First-principles data

- Cl-Si(100) surface (2×1, 1 Cl on each dimer atom), etch step (*Ge)(*Si)(*SiCl)SiCl + HCl(g) → (*Ge)(*SiCl)SiCl2 + *SiH (HCl breaking the Si-Si back bond; Ge in place of one of the site's Si neighbours), supercell cross-section 1.18 nm²: r2SCAN+rVV10 ZPE correction to E_a (adsorbed state → TS) -0.04 eV, ZPE correction to the transition-state energy relative to the separated reactants -0.03 eV, zero-point contribution to the adsorption energy of the reactant 0.01 eV, ΔZPE of reaction, from isolated reactants to product 0.06 eV
- α-cristobalite SiO2(101) with 4.9 NH2 per nm², reaction N-H* + AlCl3 → N-AlCl2* + HCl (first ligand exchange), 1.63 nm² cell: r2SCAN+rVV10 (remark: the surface is metastable, as it has a lower form) zero-point vibrational energy (ZPVE) correction to the barrier height, measured from the adsorbed state -0.04 eV, zero-point energy correction to the transition-state energy relative to the separated reactants 0.04 eV, ZPE contribution to the adsorption energy of the precursor state before reaction 0.08 eV, change in zero-point energy from the separated reactants to the separated products -0.07 eV